Calculated properties

monolayer SnS2 on a polar monolayer of α-In2Se3-type Al2Se3 (1×1 on 1×1 cells, the polar layer strained to fit) was studied in r2SCAN+rVV10 (remark: not checked against measurements), where its biaxial strain of the α-In2Se3-type Al2Se3 layer equals -2.48 %, its magnitude of the dipole-induced potential step across an isolated α-In2Se3-type Al2Se3 layer on this lattice equals 2.018 V and its isotropic in-plane strain imposed on the SnS2 layer equals 0.00 %.